First-principles data

formula; case; method; remark; O 1s binding energy shift in the initial-state approximation, relative to the O mean in the pristine film [eV]; initial-state O 1s core-level shift (CLS) from the same atom's binding energy in the pristine structure [eV]
InGaZnO₄ in the amorphous state; "O atom (bonded to 1 In, 1 Ga and 1 Zn; 3.49 Å from the defect) at an O vacancy (charge +2; the missing O was bonded to 3 In; nearest metals In at 2.1 Å, In at 2.2 Å, In at 2.2 Å, Zn at 3.0 Å and In at 3.2 Å)"; r2SCAN; "not checked against measurements; a learned potential made the glass; without the cell's charged background, about 0.2 eV higher per unit of positive charge; with the core hole its sign may differ"; -0.59; -0.11
amorphous In-Ga-Zn oxide (In:Ga:Zn = 2:2:1); "O atom (bonded to 2 In, 1 Ga and 1 Zn; 2.98 Å from the defect) at interstitial H (charge -1; as a hydroxyl; nearest metals Ga at 2.3 Å, In at 2.6 Å, In at 2.7 Å, Ga at 2.7 Å and In at 2.9 Å)"; r2SCAN; "not checked against measurements; a learned potential made the glass; the structure isn't a minimum in HSE06; metals trap two of the electrons, and in HSE06 such forms are almost never as stable as charge +1; without the cell's charged background, about 0.2 eV higher per unit of positive charge; with the core hole its sign may differ"; 0.10; 0.01
amorphous In-Ga-Zn-O (In:Ga:Zn = 1:2:1); "O atom (bonded to 2 In and 2 Ga; 3.87 Å from the defect) at an O vacancy (charge +2; the missing O was bonded to 1 In and 2 Ga; nearest metals In at 1.8 Å, Ga at 1.9 Å, Ga at 2.2 Å, Ga at 3.5 Å and Zn at 3.7 Å)"; r2SCAN; "not checked against measurements; a learned potential made the glass; includes a lasting rearrangement of the glass; without the cell's charged background, about 0.2 eV higher per unit of positive charge; with the core hole its sign may differ"; -0.10; 0.27
amorphous In-Ga-O with In:Ga = 1:1; "O atom (bonded to 3 Ga; 3.73 Å from the defect) at interstitial H (charge -1; as a hydroxyl; nearest metals Ga at 2.4 Å, Ga at 2.5 Å, In at 2.7 Å, In at 2.7 Å and Ga at 2.7 Å)"; r2SCAN; "not checked against measurements; a learned potential made the glass; metals trap two of the electrons, and in HSE06 such forms are almost never as stable as charge +1; includes a lasting rearrangement of the glass; without the cell's charged background, about 0.2 eV higher per unit of positive charge; with the core hole its sign may differ"; 0.47; 0.32
amorphous In-Zn-O with In:Zn = 1:3; "O atom (bonded to 2 In and 2 Zn; 3.39 Å from the defect) at an O vacancy (charge +2; the missing O was bonded to 4 Zn; nearest metals Zn at 2.4 Å, Zn at 2.5 Å, Zn at 2.6 Å, Zn at 2.6 Å and Zn at 3.3 Å)"; r2SCAN; "not checked against measurements; a learned potential made the glass; includes a lasting rearrangement of the glass; without the cell's charged background, about 0.2 eV higher per unit of positive charge; with the core hole its sign may differ"; 0.20; 0.21
amorphous In-Ga-Zn-O (In:Ga:Zn = 5:1:3); "O atom (bonded to 1 In and 3 Zn; 2.95 Å from the defect) at interstitial H (charge -1; as H on metal; nearest metals Zn at 1.6 Å, Zn at 1.7 Å, Zn at 2.9 Å, In at 2.9 Å and Ga at 3.0 Å)"; r2SCAN; "not checked against measurements; a learned potential made the glass; usually not the lowest form at this charge; without the cell's charged background, about 0.2 eV higher per unit of positive charge; with the core hole its sign may differ"; 0.09; -0.05
amorphous In-Zn oxide (In:Zn = 1:1); "O atom (bonded to 1 In and 2 Zn; 3.63 Å from the defect) at an O vacancy (charge +2; the missing O was bonded to 1 In and 3 Zn; nearest metals Zn at 1.9 Å, In at 2.1 Å, Zn at 2.2 Å, Zn at 3.1 Å and Zn at 3.2 Å)"; r2SCAN; "not checked against measurements; a learned potential made the glass; without the cell's charged background, about 0.2 eV higher per unit of positive charge; with the core hole its sign may differ"; -0.61; -0.09